Simulation summary

adsorbate-free Cu(110), recoil ejection of Cu from the surface, kick 25° from the outward normal at a random open azimuth to the Cu atom, which has 7 Cu-Cu bonds to the surface and is outermost, 0.72 nm² cell at 0 K by r2SCAN molecular dynamics (remark: not checked against measurements) => outward kinetic energy left to the Cu once it has escaped (estimated after a recoil of 6.516 eV) 0.08 eV, outward kinetic energy left to the Cu once it has escaped (estimated after a recoil of 6.874 eV) 0.41 eV